DFT results

Compound, System, Functional, Remark, Bond cleavage energy at 0 K [eV]
the gas-phase dissociation GeCl3(acac) → GeCl2(acac) + Cl, acac: acetylacetonato, PBE0-D3(BJ)//ωB97X-D3(BJ), not checked against measurements, 3.37
the gas-phase dissociation CFBr2I → CFBr2 + I, -, B2GP-PLYP-D3(BJ)//ωB97X-D3(BJ), not checked against measurements, 1.85
the gas-phase dissociation InMe2(NMe2) → InMe(NMe2) + CH3, -, CCSD(T)//ωB97X-D3(BJ), not checked against measurements, 2.75
gas-phase dissociation Te(NMe2)2 → Te(NMe2) + NMe2, -, ωB97M-V//ωB97X-D3(BJ), not checked against measurements, 1.73
gas-phase dissociation tBuI → tBu + I, parent molecule: tert-butyl iodide, B2GP-PLYP-D3(BJ)//ωB97X-D3(BJ), not checked against measurements, 2.26
gas-phase dissociation GeMe3(OtBu) → GeMe2(OtBu) + CH3, -, PBE0-D3(BJ)//ωB97X-D3(BJ), not checked against measurements, 3.27
gas-phase dissociation Al(OMe)3 → Al(OMe)2 + OCH3, -, CCSD(T)//ωB97X-D3(BJ), not checked against measurements, 4.97
gas-phase dissociation SnH2(NMe2)2 → SnH2(NMe2) + NMe2, -, B2GP-PLYP-D3(BJ)//ωB97X-D3(BJ), not checked against measurements, 2.48
removal of one chlorine atom from an isolated MoF5Cl molecule to leave MoF5, -, B2GP-PLYP-D3(BJ)//ωB97X-D3(BJ), not checked against measurements, 2.16
the gas-phase dissociation Mg(NEtMe)(OH) → Mg(NEtMe) + OH, -, ωB97M-V//ωB97X-D3(BJ), not checked against measurements, 4.76
gas-phase dissociation Ir(PMe3) → Ir + PMe3, -, B2GP-PLYP-D3(BJ)//ωB97X-D3(BJ), "not checked against measurements; includes a large, rough spin-orbit shift", 3.02
dissociation of gaseous IrCl(NH2) into IrCl and NH2, -, r2SCAN-D4//ωB97X-D3(BJ), not checked against measurements; a ground state's spin is unsure, 3.58
gas-phase dissociation Rh(chd) → Rh + chd, "chd: 1,3-cyclohexadiene", ωB97M-V//ωB97X-D3(BJ), not checked against measurements; a ground state's spin is unsure; an atom's spin-orbit lowering may be too small, 1.99
removal of one hydrogen atom from an isolated SnH(OH)2 molecule to leave Sn(OH)2, -, r2SCAN-D4//ωB97X-D3(BJ), not checked against measurements, 1.02
the gas-phase dissociation Sb(NMe2)3 → Sb(NMe2)2 + NMe2, -, ωB97M-V//ωB97X-D3(BJ), not checked against measurements, 2.33
gas-phase dissociation La(iPr-fmd) → La + iPr-fmd, "iPr-fmd: N,N'-diisopropylformamidinato", r2SCAN-D4//ωB97X-D3(BJ), not checked against measurements; a ground state's spin is unsure; an atom's spin-orbit lowering may be too small, 3.93
the gas-phase dissociation Te(CF3)Cl → Te(CF3) + Cl, -, CCSD(T)//ωB97X-D3(BJ), not checked against measurements, 2.52
the gas-phase dissociation Cu(OH)(dmap) → Cu(OH) + dmap, dmap: 1-dimethylamino-2-propoxo, r2SCAN-D4//ωB97X-D3(BJ), not checked against measurements, 3.39
gas-phase dissociation HfCl3(OPh) → HfCl2(OPh) + Cl, -, B2GP-PLYP-D3(BJ)//ωB97X-D3(BJ), not checked against measurements, 5.32
gas-phase dissociation Hf(OMe)4(NCMe) → Hf(OMe)4 + MeCN, NCMe: acetonitrile, ωB97M-V//ωB97X-D3(BJ), not checked against measurements, 0.30
removal of one fluorine atom from an isolated Si(CF3)F2 molecule to leave Si(CF3)F, -, CCSD(T)//ωB97X-D3(BJ), not checked against measurements, 4.99
the gas-phase dissociation MoCl(OH) → Mo(OH) + Cl, -, B2GP-PLYP-D3(BJ)//ωB97X-D3(BJ), not checked against measurements, 4.28
the gas-phase dissociation MoCl2I → MoCl2 + I, -, r2SCAN-D4//ωB97X-D3(BJ), not checked against measurements, 2.72
the gas-phase dissociation GaF2Cl → GaF2 + Cl, -, ωB97M-V//ωB97X-D3(BJ), not checked against measurements, 4.09